Computed values

r²SCAN predicts that Ge<sub>2</sub>TeI<sub>2</sub> in R-3m, #166 has a mean electron effective mass of 0.60 m_e. r2SCAN+rVV10 predicts that the bismuth palladium niobium oxide BiPdNbO<sub>5</sub> in Pm, #6 has a mean electron effective mass of 0.57 m_e.